Calculated properties

PBEsol on HSE06 geometries run on AlN, Sc–Mg complex (Sc(Al)–Mg(Al)), charge 0, spin 1/2, about Cs symmetry, nucleus: N with 3 Al at 1.90 to 1.91 Å and 1 Mg at 2.21 Å, with the most spin finished: isotropic ¹⁴N hyperfine coupling a = 8.81 MHz, axial ¹⁴N hyperfine coupling b (A∥ = a + 2b) = 19.0 MHz, quadrupole coupling eQVzz/h of ¹⁴N = 2.91 MHz, net spin on the atom (in its Voronoi cell) = 0.404 electrons
r2SCAN on HSE06 geometries run on h-BN (P63/mmc), Mg on B's site next to O on N's site, at the measured lattice, charge +1, spin 1/2, about Cs symmetry, nucleus: N with 3 B at 1.44 to 1.45 Å, 2.43 Å from the atom with the most spin, mean of 2 alike, the lower in isotropic coupling's size of 2 such (remark: in a test radical the isotropic part was over 25% off the all-electron value) finished: isotropic ¹⁴N hyperfine coupling a = 5.81 MHz, axial ¹⁴N hyperfine coupling b (A∥ = a + 2b) = 1.99 MHz
HSE06 run on wurtzite GaN (P63mc), Mn on Ga's site next to a vacancy of N, charge -1, spin 2, about C1 symmetry, nucleus: N with 4 Ga at 1.94 to 1.95 Å, 4.31 Å from the atom with the most spin (remark: may be spin-contaminated) finished: isotropic ¹⁴N hyperfine coupling a = -3.44 MHz, axial ¹⁴N hyperfine coupling b (A∥ = a + 2b) = -0.27 MHz, quadrupole coupling eQVzz/h of ¹⁴N = 0.24 MHz, field-gradient asymmetry η = 0.77, net spin on the atom (in its Voronoi cell) = -0.031 electrons, net s spin on the atom (in its PAW sphere) = -0.005 electrons